Computed values

formula & system & method & remark & result \\
\hline
Si3Ge (P-4m2) doped with thallium to 3.8×10²⁰ cm⁻³ (3.12% of the germanium sites) & neutral dopants arranged periodically in an ordered alloy, fixed undoped r2SCAN cell, without spin-orbit interaction & LAK on r2SCAN geometries & not checked against measurements & number of mobile holes per impurity atom 1 \\
CdTe (space group F-43m) doped with 9.0×10²⁰ cm⁻³ Li occupying 6.25% of the Cd sublattice & periodic impurity array (q = 0), undoped r2SCAN+rVV10 latt. params., w/o SOC & HSE06 on r2SCAN geometries & not checked against measurements & number of mobile holes per impurity atom 1; calculated host bandgap before doping 1.541 eV \\
ZnTe (space group F-43m) doped with 5.6×10²⁰ cm⁻³ Na occupying 3.12% of the Zn sublattice & periodic impurity array (q = 0), undoped r2SCAN+rVV10 latt. params., w/o SOC & r²SCAN & not checked against measurements & number of mobile holes per impurity atom 1 \\
F-43m phase of AlP with Zn-for-Al substitution at 6.25% of the Al positions (doping level 1.5×10²¹ cm⁻³) & periodically repeated neutral dopants, lattice constants fixed at the undoped r2SCAN values, no SOC & TASK on r2SCAN geometries & not checked against measurements & number of mobile holes per impurity atom 1 \\
AlSb (space group F-43m) doped with 5.4×10²⁰ cm⁻³ Cd occupying 3.12% of the Al sublattice & periodic impurity array (q = 0), undoped r2SCAN+rVV10 latt. params., w/o SOC & TASK on r2SCAN geometries & not checked against measurements & number of mobile holes per impurity atom 1 \\